Computed values

Crystal	System	Method	Remark	Result
O(2×1)/Mo(110) with threefold-hollow adsorption at θ_O = 0.5	surface Mo atom (bonded to O and 10 Mo, and to F of the adsorbate; 1.1 Å below the adsorbate-free surface's top heavy atom; one of 4 alike) beside reacted XeF2 (split into Xe (with no bond to the surface) and 2 × F (on Mo)), adsorbed at an areal density of 0.89/nm²	RPBE ΔSCF on r2SCAN+rVV10 geometries	its lab check passed, but had no case like this; other products may be lower	Mo 3d5/2 binding energy (referenced to the Fermi level, calibrated to one measured line) 228.07 eV; Mo 3d5/2 core-level shift with respect to the substrate line 0.17 eV
clean (110) surface of tungsten	Mo atom (in ClMoO2; bonded to 2 O and Cl, and to 2 W of the surface) of reacted MoO2Cl2 (split into ClMoO2 (on W) and Cl (on W)), adsorbed at an areal density of 0.88/nm²	RPBE ΔSCF on r2SCAN+rVV10 geometries	its lab check passed, but had no case like this; its calibration, in a metal, may not carry over; other products may be lower; less sure for a transition metal in a compound	Mo 3d5/2 binding energy (referenced to the Fermi level, calibrated to one measured line) 228.45 eV
bare NiSi(010), in the setting Pnma, whose b is the shortest axis	Mo atom (bonded to 5 Cl, and to 2 Si of the surface) of intact adsorbed MoCl5, coverage 0.89 per nm²	PBEsol ΔSCF on r2SCAN+rVV10 geometries	its lab check passed, but had no case like this; the thin slab distorts; the surface is metastable, as it has a lower form; partly dissociated, with a bond stretched by over 18%; its calibration, in a metal, may not carry over; at best metastable, as a reacted form is lower; about the mean of a spin-split line; less sure for a transition metal in a compound	Mo 3d5/2 binding energy (referenced to the Fermi level, calibrated to one measured line) 228.32 eV
0.25 ML O(fcc)/Ir(111)-(2×2)	Mo atom (bonded to 5 C and O, and to O of the surface) of intact adsorbed Mo(CO)6, adsorbed at an areal density of 0.98/nm²	PBEsol ΔSCF on r2SCAN+rVV10 geometries	its lab check passed, but had no case like this; partly dissociated, with a bond stretched by over 18%; its calibration, in a metal, may not carry over; at best metastable, as a reacted form is lower; a bond of the surface opens; less sure for a transition metal in a compound	Mo 3d5/2 binding energy (referenced to the Fermi level, calibrated to one measured line) 228.06 eV